DFT results

We ran HSE06 hybrid DFT on TcO₃Cl (space group P2₁/c) and found that its calculated energy gap is 4.36 eV.
When Ca2Pt4GeSi3 (space group P-4m2) is calculated with r2SCAN meta-GGA, the calculated energy gap is 0.00 eV.
We ran r2SCAN meta-GGA on HfCrGe (space group Pnma) and found that its calculated energy gap is 0.00 eV.
When Rb₄ZrS₄ (space group P4₂/nmc) is calculated with HSE06 hybrid DFT, the calculated energy gap is 4.15 eV.
When AuAsO₃ (space group C2/m) is calculated with HSE06 hybrid DFT, the calculated energy gap is 0.34 eV.
We ran HSE06 hybrid DFT on BaIr2 (space group P6/mmm) and found that its calculated energy gap is 0.00 eV.
We ran HSE06 hybrid DFT on AgC₂S₂O₆F₆ (space group P1̄) and found that its calculated energy gap is 2.18 eV.
We ran HSE06 hybrid DFT on AuGe(PO₄)₂ (space group C2/m) and found that its calculated energy gap is 2.09 eV.
We ran HSE06 hybrid DFT on TlAsO₂ (space group Cc) and found that its calculated energy gap is 3.17 eV.
Experimentally, PbO2 (β, P42/mnm) has an optical gap of 1.7 eV. When PbO₂ (space group I4₁/amd) is calculated with r2SCAN meta-GGA, the calculated energy gap is 0.17 eV.
We ran HSE06 hybrid DFT on Cs3Mg2PuCl9 (space group P-3m1) and found that its calculated energy gap is 1.52 eV.
When Cs₂CaV₂O₇ (space group P2₁/c) is calculated with HSE06 hybrid DFT, the calculated energy gap is 5.09 eV.